DFT results

Gd<sub>2</sub>Ni<sub>12</sub>P<sub>7</sub> (space group No. 174) by r²SCAN => relative change in magnetic moment per unit volumetric strain, (dM/M)/(dV/V) 0.02, bulk modulus 182 GPa
MoCo<sub>2</sub> (space group No. 63) by r²SCAN => relative change in magnetic moment per unit volumetric strain, (dM/M)/(dV/V) 2.74, bulk modulus 193 GPa
EuPdGa<sub>3</sub> (space group No. 63) by r²SCAN => relative change in magnetic moment per unit volumetric strain, (dM/M)/(dV/V) 0.04, bulk modulus 82.0 GPa
Y<sub>5</sub>RhIn<sub>4</sub> (space group No. 123) by r²SCAN => relative change in magnetic moment per unit volumetric strain, (dM/M)/(dV/V) 0.93, bulk modulus 68.2 GPa
Zr<sub>3</sub>CoNiRhAl<sub>3</sub> (space group No. 174) by r²SCAN => relative change in magnetic moment per unit volumetric strain, (dM/M)/(dV/V) 4.29, bulk modulus 148 GPa
V3Te2 (space group I4/mmm) by r2SCAN+rVV10 => relative change in magnetic moment per unit volumetric strain, (dM/M)/(dV/V) 2.33, bulk modulus 40.7 GPa
FePt<sub>3</sub>Zn (space group No. 15) by r²SCAN => relative change in magnetic moment per unit volumetric strain, (dM/M)/(dV/V) 0.39, bulk modulus 211 GPa
Sr<sub>3</sub>ScRu<sub>2</sub>O<sub>9</sub> (space group No. 164) by r²SCAN => relative change in magnetic moment per unit volumetric strain, (dM/M)/(dV/V) 0.16, bulk modulus 174 GPa
Sr<sub>2</sub>CoO<sub>3</sub>Cl (space group No. 11) by r2SCAN+U => relative change in magnetic moment per unit volumetric strain, (dM/M)/(dV/V) 0.15, bulk modulus 65.7 GPa
V<sub>13</sub>Al<sub>3</sub> (space group No. 38) by r²SCAN => relative change in magnetic moment per unit volumetric strain, (dM/M)/(dV/V) 2.45, bulk modulus 144 GPa
Cu<sub>3</sub>Ti<sub>3</sub>NbO<sub>12</sub> (space group No. 148) by r²SCAN => relative change in magnetic moment per unit volumetric strain, (dM/M)/(dV/V) 0.90, bulk modulus 226 GPa
Li<sub>3</sub>Cu<sub>2</sub>O<sub>4</sub> (space group No. 12) by r²SCAN => relative change in magnetic moment per unit volumetric strain, (dM/M)/(dV/V) 0.07, bulk modulus 44.4 GPa
La5Ga (space group C2/m) by r²SCAN => relative change in magnetic moment per unit volumetric strain, (dM/M)/(dV/V) 6.85, bulk modulus 26.8 GPa
Cr<sub>2</sub>Co<sub>3</sub>Ir<sub>3</sub> (space group No. 6) by r²SCAN => relative change in magnetic moment per unit volumetric strain, (dM/M)/(dV/V) 1.64, bulk modulus 212 GPa
YbMn<sub>4</sub>Al<sub>8</sub> (space group No. 139) by r²SCAN => relative change in magnetic moment per unit volumetric strain, (dM/M)/(dV/V) 1.43, bulk modulus 88.8 GPa
Ba<sub>6</sub>Sr<sub>5</sub>Mg (space group No. 71) by r²SCAN => relative change in magnetic moment per unit volumetric strain, (dM/M)/(dV/V) -0.06, bulk modulus 10.6 GPa